First-principles data

With hybrid DFT (HSE06), we obtain for a-Y2O3/a-SiO2 interface with a nearby oxygen vacancy (a-Y2O3 side, 1.7 Å from interface 1, site with 4 Y nearest neighbors) (remark: one site in one model; this method missed its lab check) an isotropic HFCC (89Y) of the atom with the largest spin population, charge state +1 of -146.8 MHz.